PbSe2Sn (R-3m, rhombohedral), (11-20) slab, film thickness 4.3 Å by PBE → ionization energy 4.47 eV
beta-Li2O4S (P2_1/c, monoclinic), (100) slab, film thickness 8.1 Å by LDA → ionization energy 7.46 eV